DFT results

## silver oxide (Ag3O) (space group P-31m), r2SCAN structure
PBEsol + Boltzmann transport with a constant mean free path results
remark: the same calculation in r2SCAN missed its lab check; it has a gap, or nearly one, in some functional, so may be no metal; a component's sign depends on the scattering that is assumed
initial slope dρ_H/dB of the ordinary Hall resistivity for B ∥ a at 295 K (negative if electron-like): -4.05 ×10⁻¹⁰ m³/C
ordinary weak-field Hall coefficient at 295 K with the field along the c axis (negative for electron-like carriers): 14.8 ×10⁻¹⁰ m³/C
ordinary Hall coefficient R0 in the weak-field limit at 295 K, averaged over directions (negative for electron-like carriers): 2.22 ×10⁻¹⁰ m³/C

## YCI (space group C2/m), r2SCAN structure, axes b < a < c
LAK + Boltzmann transport with a constant mean free path results
remark: the same calculation in r2SCAN missed its lab check; without dispersion, so weakly bound layers or chains may lie too far apart; so anisotropic that a polycrystal's value can lie far from the mean; numerically unsure, as it hardly conducts in one direction
ordinary Hall coefficient R0 in the weak-field limit at 295 K, averaged over directions (negative for electron-like carriers): 19.2 ×10⁻¹⁰ m³/C

## α-La, r2SCAN structure
HSE06 + Boltzmann transport with a constant mean free path results
remark: the same calculation in r2SCAN missed its lab check; the structure isn't fully relaxed; the lattice has imaginary phonons at 295 K in one or more functionals
initial slope dρ_H/dB of the ordinary Hall resistivity for B ∥ a at 295 K (negative if electron-like): -1.34 ×10⁻¹⁰ m³/C
ordinary weak-field Hall coefficient at 295 K with the field along the c axis (negative for electron-like carriers): -1.96 ×10⁻¹⁰ m³/C
ordinary Hall coefficient R0 in the weak-field limit at 295 K, averaged over directions (negative for electron-like carriers): -1.55 ×10⁻¹⁰ m³/C

## Zr5Sb3As (space group P63/mcm), r2SCAN structure
LAK + Boltzmann transport with a constant mean free path results
remark: the same calculation in r2SCAN missed its lab check; a component's sign depends on the scattering that is assumed
initial slope dρ_H/dB of the ordinary Hall resistivity for B ∥ a at 295 K (negative if electron-like): -5.06 ×10⁻¹⁰ m³/C
ordinary weak-field Hall coefficient at 295 K with the field along the c axis (negative for electron-like carriers): 1.79 ×10⁻¹⁰ m³/C
ordinary Hall coefficient R0 in the weak-field limit at 295 K, averaged over directions (negative for electron-like carriers): -2.77 ×10⁻¹⁰ m³/C

## NiAs-type BiNi, r2SCAN structure
r²SCAN + Boltzmann transport with a constant relaxation time results
remark: this method missed its lab check on Hall coefficients for a constant mean free path
initial slope dρ_H/dB of the ordinary Hall resistivity for B ∥ a at 295 K (negative if electron-like): -0.578 ×10⁻¹⁰ m³/C
ordinary weak-field Hall coefficient at 295 K with the field along the c axis (negative for electron-like carriers): -1.52 ×10⁻¹⁰ m³/C
ordinary Hall coefficient R0 in the weak-field limit at 295 K, averaged over directions (negative for electron-like carriers): -0.892 ×10⁻¹⁰ m³/C

## Ta2Si (space group I4/mcm), r2SCAN structure
HSE06 + Boltzmann transport with a constant mean free path results
remark: the same calculation in r2SCAN missed its lab check
initial slope dρ_H/dB of the ordinary Hall resistivity for B ∥ a at 295 K (negative if electron-like): 0.555 ×10⁻¹⁰ m³/C
ordinary weak-field Hall coefficient at 295 K with the field along the c axis (negative for electron-like carriers): -4.36 ×10⁻¹⁰ m³/C
ordinary Hall coefficient R0 in the weak-field limit at 295 K, averaged over directions (negative for electron-like carriers): -1.08 ×10⁻¹⁰ m³/C

## A15 Nb3Pt (space group Pm-3n), r2SCAN structure
PBEsol + Boltzmann transport with a constant mean free path results
remark: the same calculation in r2SCAN missed its lab check; the lattice has imaginary phonons at 295 K in one or more functionals; the mean Hall coefficient's sign depends on the scattering that is assumed
ordinary Hall coefficient for ωcτ ≪ 1 at 295 K (RH < 0 for electrons): -1.92 ×10⁻¹⁰ m³/C

## La2Sn5 intermetallic (space group Cmmm), r2SCAN structure, axes a < c < b
PBEsol + Boltzmann transport with a constant relaxation time results
remark: the same calculation in r2SCAN missed its lab check on Hall coefficients for a constant mean free path; a component's sign depends on the scattering that is assumed; so anisotropic that a polycrystal's value can lie far from the mean
initial slope dρ_H/dB of the ordinary Hall resistivity for B ∥ a at 295 K (negative if electron-like): -1.45 ×10⁻¹⁰ m³/C
ordinary RH (B ∥ b, B → 0, 295 K): -1.42 ×10⁻¹⁰ m³/C
ordinary weak-field Hall coefficient at 295 K with the field along the c axis (negative for electron-like carriers): 4.23 ×10⁻¹⁰ m³/C
ordinary Hall coefficient R0 in the weak-field limit at 295 K, averaged over directions (negative for electron-like carriers): 0.452 ×10⁻¹⁰ m³/C

## L12 Rh3Nb, r2SCAN structure
r²SCAN + spin-orbit coupling + Boltzmann transport with a constant relaxation time results
remark: the same calculation in r2SCAN missed its lab check on Hall coefficients for a constant mean free path
ordinary Hall coefficient for ωcτ ≪ 1 at 295 K (RH < 0 for electrons): 2.80 ×10⁻¹⁰ m³/C

## yttrium platinum silicide (YPt2Si2) (space group P4/nmm), r2SCAN structure
PBEsol + Boltzmann transport with a constant mean free path results
remark: the same calculation in r2SCAN missed its lab check
initial slope dρ_H/dB of the ordinary Hall resistivity for B ∥ a at 295 K (negative if electron-like): 0.495 ×10⁻¹⁰ m³/C
ordinary weak-field Hall coefficient at 295 K with the field along the c axis (negative for electron-like carriers): 1.48 ×10⁻¹⁰ m³/C
ordinary Hall coefficient R0 in the weak-field limit at 295 K, averaged over directions (negative for electron-like carriers): 0.823 ×10⁻¹⁰ m³/C

## Heusler GaNi2Sc, r2SCAN structure
r²SCAN + Boltzmann transport with a constant mean free path results
remark: this method missed its lab check
ordinary Hall coefficient for ωcτ ≪ 1 at 295 K (RH < 0 for electrons): 1.11 ×10⁻¹⁰ m³/C

## CsCl-type CuPd
PBEsol + Boltzmann transport with electron-phonon scattering results
remark: the same calculation in r2SCAN missed its lab check on Hall coefficients for a constant mean free path; the functionals disagree on the Hall coefficient's sign
ordinary Hall coefficient for ωcτ ≪ 1 at 295 K (RH < 0 for electrons): 0.132 ×10⁻¹⁰ m³/C
lattice-scattering-limited Hall mobility at 295 K: 3.0 cm²/Vs

## LaRhIn2 intermetallic (space group Cmcm), r2SCAN structure, axes a < c < b
r²SCAN + Boltzmann transport with a constant mean free path results
remark: this method missed its lab check; the bands' parts of the mean Hall coefficient nearly cancel, so unequal scattering could change even its sign
initial slope dρ_H/dB of the ordinary Hall resistivity for B ∥ a at 295 K (negative if electron-like): -2.86 ×10⁻¹⁰ m³/C
ordinary RH (B ∥ b, B → 0, 295 K): 4.93 ×10⁻¹⁰ m³/C
ordinary weak-field Hall coefficient at 295 K with the field along the c axis (negative for electron-like carriers): 1.80 ×10⁻¹⁰ m³/C
ordinary Hall coefficient R0 in the weak-field limit at 295 K, averaged over directions (negative for electron-like carriers): 1.29 ×10⁻¹⁰ m³/C

## platinum gallium phosphide (Pt5GaP) (space group P4/mmm), r2SCAN structure
r²SCAN + spin-orbit coupling + Boltzmann transport with a constant mean free path results
remark: the same calculation in r2SCAN missed its lab check; the lattice has imaginary phonons at 295 K in one or more functionals; a component's sign depends on the scattering that is assumed
initial slope dρ_H/dB of the ordinary Hall resistivity for B ∥ a at 295 K (negative if electron-like): -2.98 ×10⁻¹⁰ m³/C
ordinary weak-field Hall coefficient at 295 K with the field along the c axis (negative for electron-like carriers): 13.3 ×10⁻¹⁰ m³/C
ordinary Hall coefficient R0 in the weak-field limit at 295 K, averaged over directions (negative for electron-like carriers): 2.45 ×10⁻¹⁰ m³/C

## titanium nickel germanide (TiNiGe) (space group Pnma), r2SCAN structure, axes b < a < c
PBEsol + Boltzmann transport with a constant mean free path results
remark: the same calculation in r2SCAN missed its lab check; so anisotropic that a polycrystal's value can lie far from the mean
initial slope dρ_H/dB of the ordinary Hall resistivity for B ∥ a at 295 K (negative if electron-like): -136 ×10⁻¹⁰ m³/C
ordinary RH (B ∥ b, B → 0, 295 K): 46.1 ×10⁻¹⁰ m³/C
ordinary weak-field Hall coefficient at 295 K with the field along the c axis (negative for electron-like carriers): 60.3 ×10⁻¹⁰ m³/C
ordinary Hall coefficient R0 in the weak-field limit at 295 K, averaged over directions (negative for electron-like carriers): -9.70 ×10⁻¹⁰ m³/C

## Li2AuGa intermetallic (space group F-43m), r2SCAN structure
PBEsol + Boltzmann transport with a constant relaxation time results
remark: the same calculation in r2SCAN missed its lab check on Hall coefficients for a constant mean free path
ordinary Hall coefficient for ωcτ ≪ 1 at 295 K (RH < 0 for electrons): 1.06 ×10⁻¹⁰ m³/C